{"compound": "α-quartz SiO₂(0001) surface with a coverage of 9.7 F per nm²", "system": "etch step (*O)SiF3 + Cl(g) → *O• + SiClF3(g) (Cl• breaking the last Si-O back bond, from the Si side; once the site has reacted with 1 HF), in-plane supercell area: 1.44 nm2", "method": "transition-state theory on HSE06-D3(BJ)//r²SCAN+rVV10 with a CCSD(T) cluster correction", "remark": "this method missed its lab check on barriers; semilocal DFT tends to lower or remove radicals' barriers", "log10 of the rate constant of crossing the barrier in s⁻¹ (from the adsorbed state, 25 °C)": -22.3}